Crystal  Space group  Method  Volume [Å³/atom]
tetragonal TiNiIn₅  P4/mmm  r2SCAN  20.5